Simulation summary

At the HSE level, neutral C(i) in monoclinic Zr4NbCN4 (Cm) (30-atom cell) (remark: doubtful: the cells may differ in a second way, such as a distortion that only some of them made, so their differences needn't come from the stated change) shows a density of states N(E) averaged over approximately EF ± 0.4 eV of 0.236 states/eV per atom.
At the GGA-PBEsol level, a 2D form of germanium monosulfide (GeS) (remark: doubtful) shows an E_vac − E_VBM of 6.53 eV.
At the r²SCAN level, the (100) surface of KMoPO5Cl (P4/nmm) (6.4 Å film) shows a net magnetic moment μ of 0.11 μB per atom.
According to HSE, Ga(B) in tetragonal LaRu2In2B (P4/mmm) (1 in 4) has a density of states N(E) averaged over approximately EF ± 0.4 eV of 0.278 states/eV per atom.
According to SOGGA, tetragonal NdCuGa3 (I4mm) has a net magnetic moment μ of 0.68 μB per atom.
At the vdW-DF2 level, the (100) surface of Y2Sc3GaN6 (C2/m) (13.7 Å film) shows a CBM depth below vacuum of 3.00 eV.
According to EAM (force field), orthorhombic MgPtPd4 (Cmmm) has a bulk modulus B of 153 GPa.
According to GGA-PBEsol, TiSiGe (P2/c) has a formation energy per atom of -0.58 eV/atom.
At the r²SCAN level, the tetragonal Cr4Ga(1 1 0) surface (I4/m) (9.0 Å film) shows a work function Φ of 3.94 eV.
At the MACE-MPA-0 (machine-learned potential) level, cubic Co3Pd (Pm-3m) shows a polycrystalline longitudinal sound velocity of 5.780 km/s, a transverse acoustic velocity vT in polycrystalline form of 3.234 km/s and a ΘD (elastic) of 466.1 K.
At the v2-sregTM level, the tetragonal Zr2PtSi2(1 0 0) surface (P4/mbm) (12.7 Å film) shows a density of states N(E) averaged over approximately EF ± 0.2 eV of 0.509 states/eV per atom.
According to PET-OMat-S (machine-learned potential), neutral S(Se) (site 3 of 3) in tetragonal Pb6SSe3Te2 (P4mm) (24-atom cell, from the pure elements) has a defect formation enthalpy ΔHf of 0.14 eV.